Simulation summary

crystal; space group; method; result
Cl5 Cu1 K1 Mn1; C2/c, monoclinic; DFT-HSE06; calculated band gap 1.13 eV
Fr1 I6 Tl5; C2/m, monoclinic; r2SCAN+rVV10; "mean Bader basin volume (Fr) 44.6 Å³; mean Bader basin volume (Tl) 34.7 Å³; mean Bader basin volume (I) 52.4 Å³"